Simulation summary

DFT (PBEsol) run on Li2KF3 (space group I4/mmm), (100) slab, film 7.5 angstroms in thickness finished: E_vac − E_CBM = 0.99 eV
BEEF-vdW run on tantalum arsenide (space group I4_1md), Be_As center, on 1 of 18 sublattice sites (remark: doubtful: it includes the strain energy of another functional's geometry) finished: energy of substitution = 2.52 eV